DFT results

Task: estimate the WC result for a film with its surfaces parallel to the (001) planes of CuAg4 (about 9 Å thick ({111} on the underlying cubic axes), with Zn for the outermost Ag).
Answer: work function 4.23 eV

Task: estimate the GGA-PBEsol result for the (010) surface of TcP3 (Pnma) (6.1 Å film).
Answer: work function 4.78 eV

Q: What does HSE06 hybrid DFT give for a (10-10)-oriented Cu4Ti3Ge2 surface (P-62m, no. 189) (5.3 Å film)?
A: The work function is 3.72 eV.

Q: What does r²SCAN+SOC give for the (100) surface of Nb2W8Mo (C2/m) (15.6 Å film)?
A: The work function is 3.83 eV.

Task: estimate the GGA-PBEsol result for the (010) surface of Fe5NiAl6 (Cmmm) (12.1 Å film).
Answer: work function 4.71 eV

Task: estimate the GGA-PBEsol result for a (110)-oriented Ni2PdPt2Fe5 surface (P4/mmm, no. 123) (3.7 Å film).
Answer: work function 4.91 eV

Q: What does rVV10 give for a sheet of VTeSe4 (C2/m) (1 layer)?
A: The work function is 5.52 eV.

Task: estimate the r2SCAN meta-GGA result for a (110)-oriented SnZr8 surface (I4/mmm, no. 139) (13.6 Å film).
Answer: work function 3.94 eV

Q: What does r2SCAN meta-GGA give for the (100) surface of SmScSi (I4/mmm) (4.2 Å film)?
A: The work function is 2.87 eV.

As measured, Ba (bcc (A2), Im-3m) has a work function of 2.56 eV (photoelectric).
Q: What does GGA-PBEsol give for a (10-10)-oriented hcp Ba surface (15.0 Å film)?
A: The work function is 2.44 eV.

Task: estimate the r2SCAN meta-GGA result for Cd substituting for Ti in a sheet of TiZrTaSe6 (1 in 4).
Answer: work function 5.17 eV

Task: estimate the HSE06 hybrid DFT result for the (100) surface of CoAgAl2 (I-4m2) (11.0 Å film).
Answer: work function 3.95 eV

Q: What does WC give for a (11-20)-oriented Ga3B2NP4 surface (R3m, no. 160) (5.2 Å film)?
A: The work function is 5.20 eV.

Q: What does SOGGA give for a (100)-oriented W8V surface (I4/mmm, no. 139) (18.8 Å film)?
A: The work function is 4.25 eV.

Q: What does MS-B86bl give for a nanosheet of TaS2?
A: The work function is 4.97 eV.

Q: What does HSE06 hybrid DFT give for the (010) surface of Y2FeNiGe4 (Amm2) (4.1 Å film) (remark: doubtful: the cells may differ in a second way, such as a distortion that only some of them made, so their differences needn't come from the stated change)?
A: The work function is 3.59 eV.

Q: What does HISS give for a (110)-oriented Al5RhRu4 surface (P4/m, no. 83) (9.4 Å film)?
A: The work function is 4.16 eV.

Task: estimate the r2SCAN meta-GGA result for a (001)-oriented AlCu5Ni6 surface (Immm, no. 71) (10.7 Å film).
Answer: work function 4.80 eV

Q: What does r²SCAN+SOC give for the (001) surface of MgPd2 (Pnma) (4.1 Å film)?
A: The work function is 4.00 eV.

Task: estimate the GGA-PBEsol result for a (11-20)-oriented BiMg2N surface (R-3m, no. 166) (4.9 Å film).
Answer: work function 3.83 eV

Q: What does HSE06 hybrid DFT give for a film with its surfaces parallel to the (001) planes of InSe (about 9 Å thick, with Al for the outermost In)?
A: The work function is 4.45 eV.

Task: estimate the TM result for a (100)-oriented MnKTe2 surface (I-4m2, no. 119) (4.3 Å film).
Answer: work function 4.54 eV

Q: What does GGA-PBEsol give for a film with its surfaces parallel to the (100) planes of Sn3PdBa (about 10 Å thick, with Pt for the outermost Pd)?
A: The work function is 3.83 eV.

Task: estimate the GGA-PBEsol result for a (110)-oriented MnCrV4 surface (P4/mmm, no. 123) (8.1 Å film).
Answer: work function 4.76 eV

Task: estimate the r2SCAN meta-GGA result for the (010) surface of ZrNbNiP (P21/m) (7.1 Å film).
Answer: work function 3.77 eV

Task: estimate the r2SCAN meta-GGA result for a (100)-oriented IrHfGe surface (Pnma, no. 62) (9.7 Å film).
Answer: work function 3.16 eV

Task: estimate the HISS result for a (001)-oriented Al2Mo surface (Cmcm, no. 63) (11.0 Å film).
Answer: work function 4.03 eV

Task: estimate the GGA-PBEsol result for the (010) surface of IrBiSe (P21/c) (9.5 Å film).
Answer: work function 4.53 eV

Task: estimate the HSE06 hybrid DFT result for a (111)-oriented Ni2B surface (Fm-3m, no. 225) (8.3 Å film).
Answer: work function 4.75 eV

Q: What does HSE06 hybrid DFT give for a (100)-oriented Ga2AuPt2 surface (P4/mbm, no. 127) (7.4 Å film)?
A: The work function is 4.99 eV.

Task: estimate the r2SCAN meta-GGA result for the (11-20) surface of TaNbW4 (P-3m1) (6.8 Å film).
Answer: work function 4.75 eV

Q: What does HSE06 hybrid DFT give for a (110)-oriented Al4Ni2PtRu surface (P4mm, no. 99) (4.2 Å film) (remark: doubtful)?
A: The work function is 4.88 eV.